Simulation summary

Bi2 Cs2 O12 Rb1 Ta3 in Cm by r2SCAN+rVV10 => elastic shear modulus 42 GPa, elastic modulus (E) 109 GPa
Nb1 Sb1 Ta1 in P4/nmm by DFT-r2SCAN => elastic shear modulus 52 GPa, elastic modulus (E) 128 GPa